a shorted capacitor of wurtzite Al0.67Sc0.33N (0001) between Ti-ended TiN(111) electrodes, 8 cation planes thick, ordered alloy with zigzag chains of the rarer cation, rock-salt TiN strained to fit the film, abrupt single-domain model, with Sc in place of all the outermost cations at its top interface by RPBE on r²SCAN+rVV10 geometries (remark: not checked against measurements; the electrode is strained by up to 5.6%; carriers spilled into the film in r2SCAN+rVV10, so barriers and fields reflect a pinned band edge, not the interface; such voltages were far off in lab checks, mostly with the wrong sign) → built-in voltage (top electron barrier minus bottom, at zero displacement field) -0.64 V